Simulation summary

According to ωB97M-V//r²SCAN+rVV10, bis(cyclopentadienyl)ruthenium adsorbed on a full inhibitor layer of acetic acid (bound by AcOH + OH* → C2H3O2* + H2O; 3.4 per nm²) on amorphous SiO2 with 4.1 OH/nm² (cell footprint 1.45 nm²) (remark: not checked against measurements; one patch of a glass that a learned potential made; the slab has a lower form) has an adsorption energy for molecular (undissociated) adsorption, negative if favorable of -0.75 eV.